rhombohedral Ca2Rh3Ga (#166)
functional: r2SCAN
volume: 18 Å³/atom

Bi6NpO12 (R-3)
functional: HSE06
computed least direct gap: 3.17 eV
computed band gap with spin-orbit coupling: 2.89 eV

coesite (SiO2)
functional: r2SCAN
shear modulus: 62 GPa
Young's modulus: 156 GPa
experiment: shear modulus 61.6 GPa (coesite, 298 K, Voigt-Reuss-Hill average), Young's modulus 157.06 GPa (coesite, 298 K, isotropic aggregate average from single-crystal elastic constants)

monoclinic YS2 (#12)
functional: HSE06
computed band gap: 2.9 eV

hexagonal Co6Si2B (#189), (10-10) slab
functional: r2SCAN
surface energy: 2.2 J/m2

cubic LaYPd4 (#216), spin-orbit: if heavy
functional: r2SCAN
phonon-limited resistivity at 300 K along the best direction in r2SCAN, with any correction for spin-orbit coupling: 59.12 μΩ cm
ratio of the highest to the lowest resistivity by direction in r2SCAN, with any correction for spin-orbit coupling: 1.00
phonon-limited resistivity at 77 K by Ziman's formula in r2SCAN, with any correction for spin-orbit coupling: 13.83 μΩ cm
rise of the phonon-limited resistivity with temperature at 300 K: 0.338 % per K
Drude lifetime of the electrons at 300 K in r2SCAN, with any correction for spin-orbit coupling: 9.9 fs
plasma energy in r2SCAN, with any correction for spin-orbit coupling: 2.89 eV

orthorhombic BaZnF4 (#36)
functional: r²SCAN+rVV10
shear modulus: 29 GPa
Young's modulus: 75 GPa

rhombohedral BiCu3Se4 (#160)
functional: HSE06
density: 6.59 g/cm³
energy above competing phases: 49 meV/atom

tetragonal AgMg2InTe4 (#121)
functional: HSE06
birefringence at 248 nm on HSE06's bands: 0.052
refractive index at 248 nm on HSE06's bands: 2.94

Sc4TaN5 (Immm)
functional: r2SCAN
volume: 11 Å³/atom

AgMg2AlSe4 (I-42m)
functional: AMSET without the carriers' screening of phonons (r²SCAN's bands fitted to HSE06's, with spin-orbit coupling)
share of polar phonons in the pure crystal's scattering of electrons at 600 K: 96 %
ratio of the best axis's peak power factor with electrons at 600 K by AMSET to the worst axis's at that doping: 1.0
peak power factor with electrons at 600 K by AMSET along the best axis: 3.7 μW/(cm K²)
conductivity with 10¹⁹ electrons per cm³ at 600 K by AMSET: 100 S/cm
mobility with 10¹⁹ electrons per cm³ at 600 K by AMSET: 62 cm²/(V s)

Sr2Zn3As2O2 (I4/mmm), (105) surface
functional: r2SCAN
ionization potential: 3.6 eV

monoclinic BaMn2O(PO4)2 (#5), temperature: 300
functional: HSE06
share of the heat-carrying phonons' scattering that is by four-phonon collisions at 300 K by the Boltzmann equation in HSE06: 8.6 %
free path beyond which half of the heat is carried at 300 K by the Boltzmann equation in HSE06: 15.7 nm

monoclinic Al2S3 (#9), spin-unpolarized
functional: HSEsol
volume: 21 Å³/atom

rhombohedral Ca3UO6 (#148)
functional: r²SCAN+rVV10
density: 5.00 g/cm³
energy above competing phases: -25 meV/atom
cohesive energy: 6.43 eV/atom

sulvanite Cu3NbTe4, temperature: 300
functional: Boltzmann equation in PBEsol
mean lattice thermal conductivity at 300 K by the Boltzmann equation in PBEsol: 5.53 W/(m K)
lattice thermal conductivity in its worst direction at 300 K by the Boltzmann equation in PBEsol: 5.53 W/(m K)
ratio of the best direction's lattice thermal conductivity to the worst's at 300 K by the Boltzmann equation in PBEsol: 1.00
mean width of the phonons, as a share of their frequency, at 300 K by the Boltzmann equation in PBEsol: 0.91 %
share of the lattice thermal conductivity that is tunnelling between modes at 300 K by the Boltzmann equation in PBEsol: 1.02 %

orthorhombic MnInAlS4 (#62)
functional: r2SCAN
density: 3.68 g/cm³
energy above competing phases: 17 meV/atom
cohesive energy: 4.05 eV/atom

rock-salt ScSb
functional: r²SCAN, intrinsic part, bands filled at 300 K
spin Hall conductivity in r2SCAN with the spin along its own flow: 0 ħ/e S/cm
spin Hall conductivity in r2SCAN: 86 ħ/e S/cm

Cd4ZnS5 (R3m)
functional: HSE06+D3
computed least direct gap: 2.28 eV
density: 4.79 g/cm³
energy above competing phases: 20 meV/atom

Rh4SnSb12 (Im-3)
functional: r2SCAN
magnetic moment: 0.0 μB/atom

monoclinic BeP2 (#15)
functional: r²SCAN+rVV10
shear modulus: 78 GPa
Young's modulus: 184 GPa

trigonal Ru5CuAl6 (#164), spin-orbit: if heavy
functional: r2SCAN
logarithmic mean energy of the phonons that couple in r2SCAN, with any correction for spin-orbit coupling: 22.1 meV
product of λ and the phonons' mean square energy: 133 meV²

HfTeO5 (C2/c), start: r²SCAN
functional: GW (G₀W₀@r²SCAN)
computed band gap: 4.7 eV

pseudowollastonite-type BaGeO3, (1 1 0) slab
functional: r2SCAN
surface energy: 0.6 J/m2

rhombohedral Tm3CrO6 (#148)
functional: Boltzmann equation in r²SCAN
mean width of the phonons, as a share of their frequency, in r2SCAN at 300 K: 1.2 %

Cs3Au3P2 (R-3m)
functional: a model fitted to full electron-phonon transport (PBEsol, on bands fitted to HSE06's, with spin-orbit coupling)
best power factor with holes, as a mean over directions, by a model fitted to full matrix elements: 3.1 μW/(cm K²)

cubic Ca3Ir4Ge4 (#217)
functional: r²SCAN, intrinsic part, bands filled at 300 K
spin Hall conductivity in r2SCAN with the spin along its own flow: 0 ħ/e S/cm
spin Hall conductivity in r2SCAN: 773 ħ/e S/cm

tetragonal BaO2
functional: r²SCANh
electronic permittivity: 3.25
lowest optical vibration at Γ: 172 cm⁻¹
highest vibration at Γ, with the longitudinal shift: 936 cm⁻¹

monoclinic Zr5N2 (#15), (1 1 0) slab
functional: r2SCAN
work function: 3.4 eV

orthorhombic Sc4MgIn3 (#51), (2 0 1) slab
functional: r²SCAN+rVV10
surface energy: 1.5 J/m2

monoclinic AlGeO3 (#12), carriers: electrons
functional: full matrix elements in PBEsol, on HSE06's bands
electron mobility from full matrix elements: 39 cm²/(V s)

Gd3CuO6 (P-1)
functional: r²SCAN+U
frequency of the strongest infrared line: 319 cm⁻¹
strength of the strongest infrared line: 1399 km/mol per formula unit
strength per volume of all the infrared lines: 54.81 km/mol per Å³
share of the strongest infrared line in the strength of all: 19 %
highest vibration at Γ, without the longitudinal shift: 639 cm⁻¹